Computed values

HSE06 + spin-orbit coupling predicts that valence-band holes in tetragonal Sr2CaWO6 has a max. power factor/τ (T = 300 K) of 28 ×10¹⁰ W/(m K² s), a max. power factor/τ (T = 600 K) of 32 ×10¹⁰ W/(m K² s) and a max. power factor/τ (T = 900 K) of 34 ×10¹⁰ W/(m K² s).
r²SCAN + spin-orbit coupling predicts that holes in Ba(OH)Br·2H2O in P4/nmm has a max. power factor/τ (T = 300 K) of 9.1 ×10¹⁰ W/(m K² s), a max. power factor/τ (T = 600 K) of 18 ×10¹⁰ W/(m K² s) and a max. power factor/τ (T = 900 K) of 21 ×10¹⁰ W/(m K² s).